{"formula": "freestanding (111)-oriented monoclinic Hf0.5Zr0.5O2 (P21/c) thin film with a thickness of 5 cation layers", "case": "Hf and Zr in alternate planes, with 2 × (O replaced by NH) on each face per 49 Å² cell", "xc": "r²SCAN+rVV10", "remark": "not checked against measurements", "surface relaxation of the metal-layer spacing d_1,2 compared with the bulk crystal (first layer outermost, mean of both surfaces) [%]": -1.4, "surface relaxation of the metal-layer spacing d_2,3 compared with the bulk crystal (first layer outermost, mean of both surfaces) [%]": 0.1}
{"formula": "rhombohedral antimony telluride", "case": "Hf_Sb, with the pure elements as reservoirs", "xc": "HSE06", "remark": "an unsure finite-size correction; a hybrid suits this metal reservoir poorly; not checked against measurements", "formation energy (E_F = E_g/2) [eV]": -2.12, "lowest-formation-energy charge state at midgap [e]": 1, "formation energy in the +1 charge state with the Fermi level at the valence band maximum [eV]": -2.33}
{"formula": "2H-tungsten diselenide", "case": "Te_Se", "xc": "r²SCAN+rVV10", "tellurium Bader net charge at a total defect charge of 0 [e]": -0.22}
{"formula": "cubic diamond (carbon)", "case": "Mg_i, neutral", "xc": "PBEsol (partly with r²SCAN force constants) + T-matrix and Boltzmann transport", "remark": "the same calculation in r2SCAN missed its lab check; from a small supercell, whose images affect the defect strongly", "defect concentration for a 10% reduction in lattice thermal conductivity at 300 K [cm^-3]": 1.1e+18, "defect concentration for a 50% reduction in lattice thermal conductivity at 300 K [cm^-3]": 1.3e+19}
{"formula": "m-phase HfO2 (P21/c), Y dopant at 6.25% of cation sites, O vacancies at 1.56% (charge-compensating) and 3.12% (uncompensated) of O sites", "case": "stress-free, one quasi-random Hf30Y2O61 cell", "xc": "r²SCAN", "remark": "not checked against measurements; an electronic state is unsure", "energy relative to the polar orthorhombic Pca2_1 phase [meV per formula unit]": -39.3}
{"formula": "methylated amorphous SiO2 (a model of SiOCH), with 2.8 Si-CH3 and 1.4 OH per nm²", "case": "bis(acetylacetonato)dicarbonylruthenium adsorbed on a full inhibitor layer of (dimethylamino)trimethylsilane (bound by SiMe3(NMe2) + H* → SiC3H9* + C2H7N; 0.7 per nm²), 1.45 nm² cell", "xc": "rev-vdW-DF2//r²SCAN+rVV10", "remark": "not checked against measurements; one patch of a glass that a learned potential made; the slab may have a lower form", "molecular adsorption energy, E(surface + molecule) − E(surface) − E(molecule) [eV]": -0.90}
{"formula": "polar Pca2₁ Hf0.5Zr0.5O2 containing Be on 3.12% of cation sites together with compensating O-site vacancies on 1.56% of O sites", "case": "(111) film at +2% biaxial strain, one quasi-random Zr16Hf15BeO63 cell", "xc": "r²SCAN+rVV10", "density ρ [g/cm3]": 7.805, "effective polar vibrational mode frequency [cm-1]": 281}
{"formula": "bulk solid ZnCl2", "sg": "Pna21", "case": "etch reaction ZnCl2(s) + N2H4(g) → ZnCl2(N2H4)(g)", "xc": "HSE06-D3(BJ)//r²SCAN+rVV10", "remark": "only r2SCAN+rVV10 has a lab check's verdict", "overall reaction energy per removed atom [eV]": 0.60}
{"formula": "cobalt", "sg": "Fm-3m, no. 225", "case": "vacancy-trapped oxygen, ferromagnetic, O next to 5 Co", "xc": "RPBE", "O Bader charge [e]": -1.04, "V_Bader(O) [Å³]": 9.1, "atomic magnetic moment of oxygen [Bohr magnetons]": 0.19, "change in total magnetic moment relative to the perfect crystal [Bohr magnetons]": -1.4}
{"formula": "iPrOH adsorbed on fluorinated β-Ga2O3(010), with 2.9 terminal F and 8.7 bridging F per nm²", "case": "coverage 0.73 per nm², intact", "xc": "HSE06-D3//r²SCAN+rVV10", "remark": "not checked against measurements; the surface is metastable, as it has a lower form; a bond of the surface opens", "E_slab+ads − E_slab − E_ads,free [eV]": -1.89}
{"formula": "amorphous In2O3", "case": "O atom (neighbours In at 2.07 Å (which has 5 O), In at 2.11 Å (5 O), In at 2.14 Å (6 O)), defect-free, quenched sample 3, 1 eV broadening, energy scale calibrated to ZnO's measured peak", "xc": "r²SCAN with half a core hole", "remark": "such values missed their lab check; a learned potential made the glass", "O K-edge XANES onset energy at σ = 0.25 Mb [eV]": 531.10, "O K-edge XAS centroid (528–548 eV) [eV]": 538.49, "photon energy of the 1st of 3 absorption maxima at the oxygen K edge [eV]": 533.3, "energy of the 2nd of 3 maxima in the oxygen K-edge X-ray absorption spectrum [eV]": 535.4, "O K-edge XANES peak position (peak 3 of 3) [eV]": 540.2}
{"formula": "amorphous oxide with a metal composition of In:Ga:Zn = 1:4:1", "case": "O atom (neighbours Ga at 1.83 Å (which has 4 O), Ga at 1.92 Å (5 O), Ga at 1.98 Å (5 O)), defect-free, quenched sample 1", "xc": "r²SCAN", "remark": "not checked against measurements; a learned potential made the glass", "initial-state O 1s core-level binding energy shift relative to the O average in the defect-free film [eV]": -0.34}
{"formula": "conversion of Ti(cyclo[CCHCHCHCHCH])* to Ti* and cyclo[CCHCHCHCHCH]* on TiN(100) with both N and Ti in the terminating layer", "xc": "optB88-vdW//rev-vdW-DF2", "remark": "this method puts whole depositions too far uphill", "ΔE_rxn (species adsorbed separately) [eV]": 1.65}
{"formula": "2×1 reconstruction of the clean Ge(001) surface", "case": "neutral Sn atom on Ge's site, 1.28 nm² cell", "xc": "r²SCAN+rVV10", "remark": "this method missed its lab check", "segregation energy from layer 9 to the surface layer, negative if favorable [eV]": -0.49, "ΔE_seg (L9 → L2), <0 favourable [eV]": -0.22, "ΔE_seg (L9 → L3, trough site between dimer rows), <0 favourable [eV]": -0.23, "E_seg(9→4), inter-row site, negative = favourable [eV]": -0.14, "fourth-layer segregation energy under a dimer row, referenced to the ninth layer, negative if favourable [eV]": 0.06, "E(layer 6) − E(layer 9) [eV]": -0.02}
{"formula": "bare (110)-oriented tungsten surface", "case": "ordered monolayer of the carboxylic acid C19H38O2 (R-COOH → RCOO* + ½ H2, R = octadecyl), 4.04 molecules per nm², 2 per cell", "xc": "optB88-vdW on rev-vdW-DF2 geometries", "remark": "this kind of calculation missed its lab check; such changes were mostly too negative; noisy by about 0.05 eV", "work function shift relative to the uncoated surface [eV]": -1.96}
{"formula": "parallel bilayer of H-MoTe2 midway between AbA BcB and AbA CaC stacking", "case": "at -1% biaxial strain, sites lettered from the bottom, anions in capitals", "xc": "rev-vdW-DF2", "remark": "not checked against measurements; sensitive to the choice of valence shells", "E − E(AbA BcB) [meV per unit cell]": 21.26, "vdW gap d_vdW (atomic plane to atomic plane) [Å]": 3.611}
{"formula": "the reaction CH3C(CH2)OH* → CH3C(CH)OH* + H* on Ru(0001)", "xc": "r²SCAN+rVV10//rev-vdW-DF2", "remark": "not checked against measurements", "ΔE_rxn (species adsorbed separately) [eV]": -0.45}
{"formula": "gaseous BH2(SiH3)", "case": "name: (silyl)borane", "xc": "r²SCAN-D4//ωB97X-D3(BJ)", "remark": "not checked against measurements", "ionisation energy (vertical) [eV]": 10.68, "adiabatic ionisation potential (AIP) [eV]": 9.34, "VEA [eV]": 0.79, "electron affinity E(optimized neutral) − E(optimized anion) [eV]": 1.06, "vertical detachment energy of the anion [eV]": 1.15}
{"formula": "wurtzite beryllium oxide", "sg": "P6_3mc, no. 186", "case": "C_Be, charge +2, no free-carrier scattering, 1e20 defects/cm³", "xc": "PBEsol (partly with r²SCAN force constants) + T-matrix and Boltzmann transport", "remark": "the same calculation in r2SCAN missed its lab check on dopants that give free carriers; the defect's scattering is probably a little low", "mean phonon relaxation rate due to defect scattering at 3 THz [ns⁻¹]": 0.22, "mean phonon relaxation rate due to defect scattering at 4 THz [ns⁻¹]": 0.83, "mean phonon relaxation rate due to defect scattering at 6 THz [ns⁻¹]": 6.9, "mean phonon relaxation rate due to defect scattering at 8 THz [ns⁻¹]": 38, "mean phonon relaxation rate due to defect scattering at 12 THz [ns⁻¹]": 160, "mean phonon relaxation rate due to defect scattering at 16 THz [ns⁻¹]": 220}
{"formula": "SiO2 on the polar faces of 4H-SiC (model 3)", "case": "Si atom (bonded to 1 F at 1.60 Å and 3 C at 1.87 to 1.89 Å; bonded to the added F; 0.7 Å into the 4H-SiC from the interface at the Si face (0001) of 4H-SiC) at a Si dangling bond (backed by three C) with added F (charge 0; 0.1 Å into the amorphous SiO2 from the interface at the Si face (0001) of 4H-SiC) in a stack", "xc": "PBEsol ΔSCF on HSE06 geometries", "remark": "atoms' shifts narrowly missed their lab check; one small model of the interface; the frozen core made Si's shifts 12% too large in test molecules", "Si 2p core-level shift relative to the same atom in the defect-free structure [eV]": 0.80, "Si 2p ΔBE, initial-state part (with defect minus without, same atom) [eV]": 0.66, "Si 2p ΔBE, final-state part (with defect minus without, same atom) [eV]": 0.14}
{"formula": "heavily doped InP (F-43m) with 1.56% substitution of In by Be ([Be] = 3.1×10²⁰ cm⁻³)", "case": "periodic array of neutral dopants, at the undoped r2SCAN+rVV10 lattice", "xc": "r²SCAN", "remark": "not checked against measurements", "change in the hole Fermi energy due to spin-orbit coupling (measured down from the valence band edge, rigid-band undoped host, same hole count) [eV]": 0.025}
{"formula": "one Re atom on free-standing graphene with a N-substituted C monovacancy (3 N atoms replacing the rim atoms)", "xc": "rev-vdW-DF2 on r²SCAN+rVV10 geometries", "remark": "the same calculation in r2SCAN+rVV10 missed its lab check; a lower state that displaces an atom of the sheet isn't counted", "most favourable site energy, adatom on the perfect sheet taken as zero [eV]": -4.62}
{"formula": "bare (111)-oriented Cu2O surface", "case": "ordered monolayer of the thiol C10H5F17S (R-SH → RS* + H*, R = 1H,1H,2H,2H-perfluorodecyl, H* on a surface anion), 2.15 molecules per nm², 2 per cell", "xc": "rev-vdW-DF2", "remark": "this kind of calculation missed its lab check; such changes were mostly too negative; a non-stoichiometric surface may be more stable; includes a rearrangement of the surface", "change in work function after coating, taken as the vacuum-level step with band bending neglected [eV]": -0.72}
{"formula": "gas-phase dissociation Si(NH2)(OMe)3⁺ → Si(OMe)3 + NH2⁺", "xc": "ωB97M-V//ωB97X-D3(BJ)", "remark": "not checked against measurements", "dissociation energy (T = 0 K) [eV]": 7.11}